DFT results

| Formula | Space group | System | Functional | Remark | Result |
|---|---|---|---|---|---|
| tetragonal Pt<sub>2</sub>AgGa<sub>2</sub> | #127 | (101)-oriented surface, film 10.5 angstroms in thickness | r²SCAN | - | average nearest-neighbor distance 2.553 angstrom; height difference between the highest and lowest nuclei in the film 9.809 angstrom; minimum distance between any two atoms 2.420 angstrom |
| Ag2Cu2TeO6 | - | (010) film, about 9 Å thick (on the ordered crystal's own axes), with Co for the outermost Cu | PBEsol | - | average nearest-neighbor distance 1.981 angstrom; separation of the outermost nuclei along the surface normal 7.068 angstrom; nearest-neighbour distance from a substitution site to the rest of the slab 1.892 angstrom |
| trigonal TaFeTe<sub>2</sub> | #156 | ultrathin sheet, 3 monolayers | r2SCAN+D3(BJ) | - | average nearest-neighbor distance 2.544 angstrom; separation of the outermost nuclei along the surface normal 17.24 angstrom; average spacing between adjacent layers 6.838 angstrom |
| tetragonal Pu<sub>2</sub>Ni<sub>2</sub>Sn | #127 | (100)-oriented surface, film 7.0 angstroms in thickness | PBEsol | not the ground state | average nearest-neighbor distance 2.579 angstrom; height difference between the highest and lowest nuclei in the film 5.732 angstrom; minimum distance between any two atoms 2.395 angstrom |
| NbPt<sub>4</sub>Pd<sub>2</sub> | - | (110)-cut slab, ~11 Å thick, indexed on the ordered crystal's axes, outermost Pd replaced by Zn | PBEsol | - | average nearest-neighbor distance 2.626 angstrom; separation of the outermost nuclei along the surface normal 9.791 angstrom; nearest-neighbour distance from a substitution site to the rest of the slab 2.545 angstrom |
| orthorhombic ordered K<sub>0.5</sub>Li<sub>0.5</sub>CuBr<sub>2</sub> | #23 | (001)-oriented surface, film 12.5 angstroms in thickness | HSE06 | - | average nearest-neighbor distance 2.465 angstrom; height difference between the highest and lowest nuclei in the film 11.48 angstrom; minimum distance between any two atoms 2.269 angstrom |
| MgPtNiAl | F-43m | (110) surface, 4.3 Å film | r²SCAN | - | average nearest-neighbor distance 2.535 angstrom; height difference between the highest and lowest nuclei in the film 2.913 angstrom; minimum distance between any two atoms 2.499 angstrom |
| cubic radium oxide | #225 | (110)-oriented surface, film 4.0 angstroms in thickness | HSE06 | - | average nearest-neighbor distance 2.479 angstrom; height difference between the highest and lowest nuclei in the film 1.956 angstrom; minimum distance between any two atoms 2.479 angstrom |
| HfNi2As2 | P-3m1 | (11-20) surface, 3.9 Å film | r²SCAN | - | average nearest-neighbor distance 2.379 angstrom; height difference between the highest and lowest nuclei in the film 2.519 angstrom; minimum distance between any two atoms 2.321 angstrom |
| InMnF3 | C2/m | (100) surface, 10.8 Å film | HSE06 | not the ground state | average nearest-neighbor distance 2.087 angstrom; height difference between the highest and lowest nuclei in the film 9.378 angstrom; minimum distance between any two atoms 1.986 angstrom |
| ordered BiSbSe<sub>0.5</sub>S<sub>0.5</sub>Te<sub>2</sub> | - | ultrathin sheet | r²SCAN | - | average nearest-neighbor distance 2.911 angstrom; separation of the outermost nuclei along the surface normal 7.144 angstrom; a 4.239 angstrom; lattice constant b 7.393 angstrom; average nearest-neighbor distance around Se (CN = 6) 3.063 angstrom; average nearest-neighbor distance around S (CN = 6) 3.022 angstrom |
| Ag2CuSn | Pmmn | (100) surface, 9.2 Å film | r²SCAN | - | average nearest-neighbor distance 2.794 angstrom; height difference between the highest and lowest nuclei in the film 7.140 angstrom; minimum distance between any two atoms 2.712 angstrom |
| orthorhombic CdHg<sub>2</sub>S<sub>3</sub> | #44 | (100)-oriented surface, film 10.4 angstroms in thickness | HSE06 | - | average nearest-neighbor distance 2.504 angstrom; height difference between the highest and lowest nuclei in the film 8.670 angstrom; minimum distance between any two atoms 2.458 angstrom |
| tetragonal V<sub>8</sub>Mo | #139 | (100)-oriented surface, film 13.4 angstroms in thickness | r²SCAN | - | average nearest-neighbor distance 2.531 angstrom; height difference between the highest and lowest nuclei in the film 11.66 angstrom; minimum distance between any two atoms 2.451 angstrom |
| HfZr2Ag | P4/mmm | (110) surface, 6.7 Å film | r²SCAN | - | average nearest-neighbor distance 2.994 angstrom; height difference between the highest and lowest nuclei in the film 4.458 angstrom; minimum distance between any two atoms 2.918 angstrom |
| NbMnIrAl | F-43m | (110) surface, 8.6 Å film | PBEsol | - | average nearest-neighbor distance 2.576 angstrom; height difference between the highest and lowest nuclei in the film 6.661 angstrom; minimum distance between any two atoms 2.525 angstrom |